crystal  case  method  remark  result
amorphous phase of In-Ga-Zn-O with 10:1:1 cation stoichiometry  O atom (bonded to 4 In; 3.53 Å from the defect) at an O vacancy holding two H (charge +2; as one H on metal and a hydroxyl; the missing O was bonded to 2 In, 1 Ga and 1 Zn; nearest metals In at 2.1 Å, Zn at 2.2 Å, In at 2.2 Å, Ga at 2.4 Å and Ga at 3.7 Å)  r2SCAN meta-GGA  such values missed their lab check; a learned potential made the glass  quadrupole coupling C_Q of ¹⁷O 2.82 MHz; field-gradient asymmetry η 0.44
reduced-density amorphous InGaZnO4 (ρ = 5.24 g cm⁻³)  O atom (bonded to 1 Ga and 2 Zn; 3.52 Å from the defect) at interstitial H (charge +1; as a hydroxyl; nearest metals Zn at 2.5 Å, In at 2.7 Å, Ga at 3.2 Å, Ga at 3.4 Å and Zn at 3.5 Å)  r2SCAN meta-GGA  such values missed their lab check; a learned potential made the glass  quadrupole coupling C_Q of ¹⁷O 5.48 MHz; field-gradient asymmetry η 0.21
amorphous phase of In-Ga-Zn-O with 1:3:2 cation stoichiometry  O atom (bonded to 1 In and 2 Ga; 3.39 Å from the defect) at an O vacancy (charge 0; the missing O was bonded to 3 Ga; nearest metals Ga at 1.4 Å, Ga at 1.7 Å, Ga at 1.9 Å, Zn at 3.5 Å and Zn at 3.5 Å)  LAK on r2SCAN geometries  such values missed their lab check; a learned potential made the glass; the sign means little, as η is near 1  quadrupole coupling C_Q of ¹⁷O -3.40 MHz
amorphous phase of In-Ga-Zn-O with 2:1:2 cation stoichiometry  O atom (of a hydroxyl; neighbours Zn at 1.93 Å (which has 4 O), Zn at 2.07 Å (4 O), In at 2.43 Å (5 O); H at 0.979 Å; 0.98 Å from the defect) at interstitial H (charge +1; as a hydroxyl; nearest metals Zn at 2.4 Å, Zn at 2.5 Å, In at 2.8 Å, Ga at 3.0 Å and In at 3.1 Å)  HSE06 on r2SCAN geometries  such values missed their lab check; a learned potential made the glass; the sign means little, as η is near 1  quadrupole coupling C_Q of ¹⁷O -5.25 MHz; field-gradient asymmetry η 0.91